{"compound": "intermetallic HfTi3Cu2 (110)", "space_group": "#99", "system": "thickness t = 6.3 Å", "method": "MACE-MPA-0 (machine-learned potential)", "surface energy [J/m2]": 1.74}
{"compound": "B4PAs2Sb (11-20)", "space_group": "#160", "system": "thickness t = 8.5 Å", "method": "DFT-PBEsol", "remark": "doubtful: the cell isn't fully relaxed", "surface energy [J/m2]": 1.46}
{"compound": "Cd2ZnSeTe2 (100)", "space_group": "#36", "system": "thickness t = 19.8 Å", "method": "r2SCAN+D3(BJ)-ATM", "surface energy [J/m2]": 0.36}
{"compound": "cesium calcium fluoride Cs2CaF4", "space_group": "#139", "system": "(001) surface, thickness t = 7.4 Å", "method": "DFT-PBEsol", "surface energy [J/m2]": 0.14}
{"compound": "titanium vanadium carbide Ti2V3C4", "space_group": "#12", "system": "(001) surface, thickness t = 19.0 Å", "method": "DFT-PBEsol", "surface energy [J/m2]": 2.49}
{"compound": "In4SbTe3 (100)", "space_group": "#139", "system": "thickness t = 12.3 Å", "method": "hybrid DFT (HSE06)", "remark": "doubtful: it includes the strain energy of another functional's geometry", "surface energy [J/m2]": 0.20}
{"compound": "lutetium hafnium oxide Lu4Hf3O12", "space_group": "#2", "system": "(110) surface, thickness t = 7.8 Å", "method": "r2SCAN+D3(BJ)-ATM", "surface energy [J/m2]": 1.54}
{"compound": "intermetallic AuCuZn2 (100)", "space_group": "#59", "system": "thickness t = 11.0 Å", "method": "r2SCAN+D3(BJ)-ATM", "remark": "doubtful: it includes the strain energy of another functional's geometry", "surface energy [J/m2]": 1.22}
{"compound": "L12 PdCu3 (311)", "system": "thickness t = 4.4 Å", "method": "DFT-PBEsol", "surface energy [J/m2]": 1.94}
{"compound": "indium selenide In3Se2", "space_group": "#166", "system": "(10-11) surface, thickness t = 10.5 Å", "method": "hybrid DFT (HSE06)", "remark": "doubtful: it includes the strain energy of another functional's geometry", "surface energy [J/m2]": 0.40}
{"compound": "TaWGe2Si2 (110)", "space_group": "#123", "system": "thickness t = 11.6 Å", "method": "hybrid DFT (HSE06)", "remark": "doubtful: it includes the strain energy of another functional's geometry", "surface energy [J/m2]": 2.22}
{"compound": "zirconium titanium nitride Zr4TiN5", "space_group": "#87", "system": "(110) surface, thickness t = 20.1 Å", "method": "DFT-PBEsol", "surface energy [J/m2]": 2.39}
{"compound": "intermetallic TiAuAl (11-20)", "space_group": "#187", "system": "thickness t = 4.3 Å", "method": "rev-vdW-DF2", "remark": "doubtful: it includes the strain energy of another functional's geometry", "surface energy [J/m2]": 1.72}
{"compound": "CaHOF", "space_group": "Pmn21", "system": "(100) surface, 10.6 Å film", "method": "DFT (r2SCAN)", "surface energy [J/m2]": 0.86}
{"compound": "intermetallic ScRu4Sn3 (100)", "space_group": "#139", "system": "thickness t = 6.7 Å", "method": "hybrid DFT (HSE06)", "remark": "doubtful: it includes the strain energy of another functional's geometry", "surface energy [J/m2]": 1.81}
{"compound": "ytterbium boride YbB6", "space_group": "#221", "system": "(110) surface, thickness t = 14.5 Å", "method": "DFT (r2SCAN)", "surface energy [J/m2]": 3.29}
{"compound": "Nb8Ge", "space_group": "Fmmm", "system": "(100) surface, 9.2 Å film", "method": "DFT (r2SCAN)", "surface energy [J/m2]": 2.14}
{"compound": "Ba2LaAg6", "space_group": "P6/mmm", "system": "(10-10) surface, 7.2 Å film", "method": "r2SCAN+SOC", "remark": "doubtful: it includes the strain energy of another functional's geometry", "surface energy [J/m2]": 0.71}
{"compound": "intermetallic Ni2AgSn4 (10-11)", "space_group": "#166", "system": "thickness t = 10.9 Å", "method": "hybrid DFT (HSE06)", "remark": "doubtful: it includes the strain energy of another functional's geometry", "surface energy [J/m2]": 0.84}
{"compound": "MgAl2GeN4 (100)", "space_group": "#121", "system": "thickness t = 4.5 Å", "method": "DFT (LDA)", "remark": "doubtful: it includes the strain energy of another functional's geometry", "surface energy [J/m2]": 3.69}
{"compound": "intermetallic Au6Cu5In (001)", "space_group": "#10", "system": "thickness t = 6.6 Å", "method": "DFT-PBEsol", "surface energy [J/m2]": 1.35}
{"compound": "CaSb", "space_group": "R3m", "system": "(11-20) surface, 9.7 Å film", "method": "PET-OMAD-S (machine-learned potential)", "surface energy [J/m2]": 0.69}
{"compound": "intermetallic FeNiCu2 (110)", "space_group": "#99", "system": "thickness t = 3.5 Å", "method": "EAM (force field)", "surface energy [J/m2]": 1.66}
{"compound": "B2CS", "space_group": "I-42d", "system": "(110) surface, 8.8 Å film", "method": "DFT-PBEsol", "surface energy [J/m2]": 1.84}